DFT results

the transition state in the aqueous cleavage of the Si-H bond of SiH2(SiH3)-H (a cluster model of silicon) by HF with H3O⁺ (3 further explicit waters, etchant at 1 mol/L, its parts already together, direct path with no adduct; at this point: Si-F forms, Si-H breaks and 3 H transfers) was studied in ωB97M-V/SMD//B3LYP-D4, where its Si-H WBO (bond to leaving group) equals 0.46, its partial charge on the central Si from IAO population analysis equals 0.68 e, its IAO charge on the leaving H equals -0.26 e and its Si-F WBO (bond being formed) equals 0.36.